Calculated properties

Task: estimate the r2SCAN result for Ba<sub>3</sub>Cr<sub>3</sub>N<sub>8</sub> in P3m1.
Answer: mean atomic volume 15 Å³/atom

Task: estimate the r2SCAN result for KLuO2 in R-3m.
Answer: mean atomic volume 15 Å³/atom